When WO3 (P21/c) is measured, the smallest direct gap is 3.5 eV (direct optical gap, photoelectrochemical), the band gap is 2.6 eV and the density is 7.16 g/cm³. With HSE, we obtain for tungsten trioxide (WO3) (space group Pnma, no. 62) a computed least direct gap of 3.00 eV, a computed band gap with spin-orbit coupling of 2.87 eV and a density of 7.00 g/cm³.
With HSE, we obtain for GdLu7Mo12O48 (space group P1, no. 1) a computed least direct gap of 5.52 eV.
With HSE, we obtain for RhNbO4 (space group I4_1md, no. 109) a computed least direct gap of 2.52 eV.
Calculations on Ag6(SO4)(SeO4)F2 (space group F-43m, no. 216) with HSE yield a computed least direct gap of 2.28 eV and a computed band gap with spin-orbit coupling of 1.83 eV.
Calculations on Ba2BiAlO6 (space group P2_1/m, no. 11) with HSE yield a computed least direct gap of 2.47 eV and a computed band gap with spin-orbit coupling of 2.46 eV.
Calculations on W2O4(P2O7) (space group Pnma) with r2SCAN+rVV10 yield a computed least direct gap of 3.35 eV.
Calculations on Mg3TeSe2 (space group Cmcm, no. 63) with HSE yield a computed least direct gap of 2.66 eV and a computed band gap with spin-orbit coupling of 2.45 eV.
Calculations on lead orthovanadate (Pb3V2O8) (space group R-3m, no. 166) with HSE yield a computed least direct gap of 4.36 eV and a computed band gap with spin-orbit coupling of 4.01 eV.